Task: estimate the rev-vdW-DF2 result for the band of the Hf-H stretch of HfH bonded to two Cl and two O (one mode per cell) at the reacting site after the step O-HfCl3* + H2 → O-HfHCl2* + HCl (earlier: HfCl4 binds at O-H and loses Cl as HCl) on α-cristobalite SiO2(101) with 4.9 single silanols per nm² (1.6 nm² cell) (remark: the product may have lower forms).
Answer: average length of the stretching bonds 1.855 Å

Task: estimate the rev-vdW-DF2 result for the band of the antisymmetric C-H stretch of CH3 bonded to N (the lower in wavenumber of 2 such; 2 modes per cell) at the reacting site after the step N-Hf(NH2)(NMe2)2* + NH3 → N-Hf(NH2)2(NMe2)* + HNMe2 (earlier: Hf(NMe2)4 binds at N-H and loses NMe2 as HNMe2, then NH3 replaces the grafted group's NMe2 with NH2, releasing HNMe2) on β-Si3N4(0001) (NH2: 6.0 nm⁻², NH: 6.0 nm⁻²) (1.5 nm² cell) (remark: the product may have lower forms).
Answer: average length of the stretching bonds 1.113 Å